| Compound | Space group | System | Method | Remark | Result |
|---|---|---|---|---|---|
| CoNi₂ | I4/mmm | -0.5% biaxial strain in the (001) plane | PBEsol | - | volume 10.3 Å^3/atom |
| Ni₂As | Fm3̄m | - | PBEsol+DMFT | - | largest screened d-shell local moment in the paramagnetic phase 0.089 Bohr magnetons; maximum equal-time d-shell moment 1.002 Bohr magnetons; ratio of the quasiparticle effective mass to the band mass 1.402 |
| Ni₂In | Fd3̄m | - | PBEsol | - | Poisson's ratio (Hill) 0.392; longitudinal wave velocity of the polycrystalline aggregate 4.664 km/s; v_t (polycrystal) 1.967 km/s; Debye temperature derived from elastic moduli 278.5 K |
| Zn₂Al₂Se₅ | P3̄m1 | - | rVV10 | without LO-TO splitting | highest Γ-point phonon frequency 440 cm⁻¹ |
| ordered Hg₀.₅Zn₀.₅Se₀.₇₅Te₀.₂₅ | C2 | - | HSE06 | - | volume 27.5 Å^3/atom |
| Ta₄Rh₃ | P6/mmm | - | optB86b-vdW | - | volume 16.2 Å^3/atom |
| K₂HfCl₄Br₂ | I4/m | - | r2SCAN | doubtful | electron effective mass 2.09 m0 |
| TaPtAl | I4mm | - | r2SCAN | - | length of lattice vector a 2.889 Å; lattice parameter c 11.14 Å; calculated density 14.39 g/cm3; mean nearest-neighbour (NN) spacing 2.674 Å |